Computed values

With r2SCAN meta-GGA, we obtain for LaRu2Sn2B in P4/mmm a states at the Fermi level of 0.37 per eV per atom.

Calculations on tetragonal intermetallic Mn2Ni9Pd in P4/mmm with r2SCAN meta-GGA yield a shear modulus of 94.2 GPa, a Young's modulus of 243 GPa, a Poisson ratio of 0.29, a density of 9.05 g/cm³, a hydrostatic bulk modulus of 194 GPa and a universal anisotropy index of 1.0.

Calculations on hexagonal intermetallic NdPtIn in P-62m with r2SCAN meta-GGA (remark: metallic, and in good metals electrons carry most of the heat) yield a bulk over shear modulus of 3.01, a longitudinal sound speed of 3.67 km/s, a transverse sound speed of 1.76 km/s, a mean sound speed of 1.98 km/s, a Debye temperature of 207 K and a minimum lattice thermal conductivity of 0.49 W/(m K).

With r2SCAN meta-GGA, we obtain for orthorhombic intermetallic La3Ru3Zn8 in Immm a formation energy of -0.3 eV/atom.

Calculations on monoclinic C2H6O6S2Zn in Cc with r2SCAN+rVV10 shifted to the HSE06 gap yield a refractive index at 589 nm (at 3° from a) of 1.69, a refractive index at 589 nm (along b) of 1.71 and a refractive index at 589 nm (nearly perpendicular to the ab plane) of 1.73.

With r2SCAN + SOC, we obtain for tetragonal intermetallic V4Mn5Fe in P4/mmm a spin magnetisation of 0.62 T.

With r2SCAN+U, we obtain for orthorhombic FePO4 in Pbca an energy above hull of 30 meV/atom and a density of 2.63 g/cm³. In experiments on FePO4 (Pbca), the density is 2.663 g/cm³ (ζ, crystal structure).

Calculations on orthorhombic LaMnSb3 (lanthanum manganese antimonide) in Pbcm with r2SCAN+rVV10 yield a magnetisation of 0.29 T and a spin polarisation at Fermi level of 8 %.

With r2SCAN meta-GGA, we obtain for filled skutterudite LaFe4As12 in Im-3 an electrons per atom (filled shells, La 5d) of 2.2, an electrons per atom (filled shells, La 4f) of 0.3, a band centre from the Fermi level (filled shells, La 4f) of -1.57 eV, an electrons per atom (filled shells, Fe 3d) of 7.0, a band centre from the Fermi level (filled shells, Fe 3d) of -1.32 eV and an electrons per atom (filled shells, As 4s) of 1.6.

With r2SCAN meta-GGA, we obtain for cubic Co2HfGe (cobalt hafnium germanide) in Fm-3m a bulk modulus of 190 GPa.

With r2SCAN+rVV10, we obtain for C20H20CuF6N4P in I-4 a mean electron effective mass of 5.30 m_e.

Calculations on orthorhombic intermetallic BaMgPtZn2 in Imm2 with r2SCAN meta-GGA yield an electrons per atom (filled shells, Ba 5p) of 6.0, a band centre from the Fermi level (filled shells, Ba 5p) of -13.57 eV, an electrons per atom (filled shells, Pt 5d) of 9.5, a band centre from the Fermi level (filled shells, Pt 5d) of -3.08 eV, an electrons per atom (filled shells, Zn 3d) of 10 and a band centre from the Fermi level (filled shells, Zn 3d) of -7.38 eV.

With r2SCAN meta-GGA, we obtain for tetragonal intermetallic La3Mg2Zn in P4/mmm a shear modulus of 20.1 GPa, a Young's modulus of 51.2 GPa, a Poisson ratio of 0.28, a density of 4.94 g/cm³, a hydrostatic bulk modulus of 38.2 GPa and a universal anisotropy index of 3.0.

Calculations on hexagonal intermetallic YCoSn in P-62m with r2SCAN meta-GGA yield a mean Bader charge (Y) of 1.57 e, a mean Bader charge (Co) of -0.94 e and a mean Bader charge (Sn) of -0.63 e.

Calculations on CaNiUS3 in Cmcm with r2SCAN meta-GGA yield a quadrupole coupling size (Ni) of 6.77 MHz and a highest NQR line (Ni) of 3.38 MHz.

With r2SCAN meta-GGA, we obtain for trigonal LaSc2P3 (lanthanum scandium phosphide) in P-3m1 a quadrupole coupling size (Sc) of 0.643 MHz and a highest NQR line (Sc) of 0.138 MHz.

With r2SCAN+rVV10, we obtain for hexagonal SbTeCl in P6_3mc a volume of 31 Å³/atom.

With r2SCAN meta-GGA, we obtain for monoclinic Rb5Li6B11O22 in C2 a hole mass (along b) of 11 m_e and a hole mass (along a) of 13 m_e.

Calculations on trigonal C6H18Cl2N18O4Zn in P3 with r2SCAN+rVV10 yield an electrons per atom (filled shells, Zn 3d) of 10, a band centre from the valence band top (filled shells, Zn 3d) of -4.57 eV, an electrons per atom (filled shells, C 2p) of 2.2, a band centre from the valence band top (filled shells, C 2p) of -5.95 eV, an electrons per atom (filled shells, O 2p) of 4.7 and a band centre from the valence band top (filled shells, O 2p) of -3.70 eV.

With r2SCAN meta-GGA, we obtain for tetragonal intermetallic Mo8Cr in I4/mmm a mean Bader charge (Mo) of -0.03 e and a mean Bader charge (Cr) of 0.27 e.

Calculations on tetragonal Li2PaNpN4 (lithium protactinium neptunium nitride) in I-4m2 with r2SCAN meta-GGA yield a net magnetic moment of 0.0 μB/atom.

Calculations on hexagonal TiTa3Se6 (titanium tantalum selenide) in P6_322 with HSE06 hybrid DFT yield a theoretical least direct gap of 0.44 eV.

Calculations on tetragonal intermetallic Sc2IrPt3Sn4 in P-4m2 with r2SCAN meta-GGA yield an electrons per atom (filled shells, Sc 3d) of 1.7, a band centre from the Fermi level (filled shells, Sc 3d) of -1.74 eV, an electrons per atom (filled shells, Pt 5d) of 9.1, a band centre from the Fermi level (filled shells, Pt 5d) of -3.83 eV, an electrons per atom (filled shells, Ir 5d) of 8.2 and a band centre from the Fermi level (filled shells, Ir 5d) of -2.90 eV.

With r2SCAN meta-GGA, we obtain for orthorhombic intermetallic Ag2Au2Zn7 in Imm2 a volume of 16 Å³/atom.